Simulation summary

According to HISS, the Fe3Si4 (010) surface (space group C2/m, monoclinic) (t_film = 3.6 Å) has a computed E_g of 0.00 eV.